First-principles data

* BaZr2Al2O (P4/mmm): DFT-r2SCAN magnetic moment per atom 0.00 Bohr magnetons per atom